Computed values

1. tetragonal TiS2 (I-42d), (110) surface plane, slab thickness = 7.6 Å: GGA-PBEsol (remark: doubtful: the cells may differ in a second way, such as a distortion that only some of them made, so their differences needn't come from the stated change) average nearest-neighbor distance ⟨d_NN⟩ 2.262 Å, distance between the top and bottom atomic planes of the slab 5.139 Å, minimum interatomic distance 2.200 Å
2. Pd, (001)-oriented slab, ~10 Å thick, outermost Pd replaced by Co: GGA-PBE average nearest-neighbor distance ⟨d_NN⟩ 2.592 Å, thickness excluding van der Waals radii 7.286 Å, minimum distance d_min from a substitution site to any atom in the rest of the slab 2.542 Å